DFT results

Task: estimate the r2SCAN result for NbGe6 [P-1, triclinic].
Answer: atomic volume 20.3 Å³ per atom

Q: What does r²SCAN+U give for Ni2WO6 [P-3, trigonal]?
A: The atomic volume is 13.2 Å³ per atom.

Task: estimate the r²SCAN+rVV10 result for Ni2SbP [P212121].
Answer: formation energy per atom -0.28 eV atom⁻¹

Task: estimate the r2SCAN result for Co2Al2Si [P-3m1, trigonal].
Answer: atomic volume 12.6 Å³ per atom

Task: estimate the r2SCAN result for MnAlF7 [Imma, orthorhombic].
Answer: density 3.21 g/cm3, energy above the convex hull of competing phases 34 meV per atom and cohesive energy per atom 4.56 eV atom⁻¹

Task: estimate the r2SCAN result for Gd2MgO4 [P21/m, monoclinic] (remark: the magnetic order is undecided).
Answer: net spin moment 0.00 μB/atom

Q: What does r2SCAN give for BaAuInO4 [P4/nmm, tetragonal]?
A: The net spin moment is 0.00 μB/atom.

Task: estimate the r²SCAN+rVV10 result for Bi2NbO5 [P-1].
Answer: atomic volume 14.9 Å³ per atom

Q: What does r2SCAN give for a (01-12)-oriented surface of Co2Fe4O9 [P-3c1, trigonal]?
A: The γ_surf is 1.31 J m-2.

Q: What does r2SCAN give for a (301)-oriented surface of D8m pentamolybdenum trisilicide?
A: The γ_surf is 2.64 J m-2.

Task: estimate the r2SCAN result for MnFeB [Fddd, orthorhombic].
Answer: density 7.09 g/cm3, cohesive energy per atom 4.91 eV atom⁻¹ and N(EF) 0.631 per eV per atom

Q: What does r2SCAN give for ErMn3B2 [P6/mmm]?
A: The density is 8.14 g/cm3, the energy above the convex hull of competing phases is 48 meV per atom and the N(EF) is 0.54 per eV per atom.

Q: What does r2SCAN give for Cu5ScO4 [P21/c, monoclinic]?
A: The density is 5.54 g/cm3, the energy above the convex hull of competing phases is 59 meV per atom and the cohesive energy per atom is 4.78 eV atom⁻¹.

Task: estimate the r2SCAN result for a (210)-oriented surface of Nb6WBi [Pm-3, cubic].
Answer: work function 4.07 eV

Task: estimate the r²SCAN+rVV10 result for Pt3S2 [R-3m, rhombohedral].
Answer: formation energy per atom -0.28 eV atom⁻¹

Task: estimate the r2SCAN result for Ag2HfSiO5 [I4/mmm].
Answer: atomic volume 13.0 Å³ per atom

Task: estimate the r2SCAN result for Ni2Fe3Te3 [Cmcm, orthorhombic].
Answer: maximum magnetic moment on an individual atom 3.14 μ_B, spontaneous magnetization 0.00 T, absolute value of the spin polarization at EF 0.00 % and E(lowest non-FM order) − E(FM) -47 meV per magnetic atom

Task: estimate the r2SCAN result for LiAg2AsO4 [P-42c, tetragonal].
Answer: atomic volume 13.3 Å³ per atom

Q: What does r2SCAN give for WGa [Cmce, orthorhombic]?
A: The formation energy per atom is 0.03 eV atom⁻¹.

Q: What does PBEsol give for FeCoB [Fmmm, orthorhombic]?
A: The bulk modulus B0 is 282 GPa.

Task: estimate the r2SCAN result for LuYCo2C2 [Pmmm, orthorhombic].
Answer: G-modulus 66 GPa and elastic modulus 172 GPa

Q: What does r2SCAN give for Ti2FeNi3ZnSn [R3m, rhombohedral]?
A: The net spin moment is 0.00 μB/atom.

Q: What does r²SCAN+rVV10 give for ScAg3GaBi3 [P4/nmm, tetragonal]?
A: The atomic volume is 22.8 Å³ per atom.

Task: estimate the r²SCAN+rVV10 result for FeIrGa [Imm2, orthorhombic].
Answer: formation energy per atom -0.22 eV atom⁻¹